Calculations on a sheet of Hf<sub>3</sub>S<sub>4</sub>Se<sub>2</sub> (C2/m) (1 ML) with PBE+D3(BJ) yield a hole effective mass (harmonic mean over directions) of 0.213 m_e.
Experiment gives undoped MgTe (β, wurtzite, P63mc) a band gap of 3.49 eV (direct). With PBEsol, we obtain for neutral V<sub>Mg</sub> in wurtzite magnesium telluride (36 atoms/cell) a calculated largest gap near E<sub>F</sub> of 2.159 eV and a calculated occupied-unoccupied gap of 0.000 eV.
With PBE, we obtain for BaTaO<sub>3</sub> (Pm-3m) (remark: doubtful) a N(E) within ~0.4 eV of E<sub>F</sub> of 0.266 states/eV per atom.
With PBE, we obtain for a (110)-oriented surface of CuPt (P4/mmm) (slab thickness = 7.8 Å) a surface energy γ of 1.68 J/m².
Calculations on a (001)-oriented surface of WMo (P2<sub>1</sub>/m) (slab thickness = 10.3 Å) with PET-OMAD-S (machine-learned potential) yield a surface energy γ of 3.60 J/m².
With SCAN, we obtain for neutral Cu<sub>i</sub> in Si<sub>4</sub>C<sub>3</sub>Ge (Amm2) (32-atom supercell, elemental reference states) (remark: doubtful: it includes the strain energy of another functional's geometry) a formation energy of 2.71 eV.
With PBEsol, we obtain for a (001)-oriented surface of rutile ruthenium oxide (slab thickness = 4.7 Å) (remark: doubtful: it includes the strain energy of another functional's geometry) a surface energy γ of 2.25 J/m².
Calculations on a (010) film of FeNiB<sub>2</sub> (film thickness ~7 Å, plane indexed on the ordered lattice, Mn replacing the outermost Fe atoms) with PBE yield an electron work function of 4.34 eV.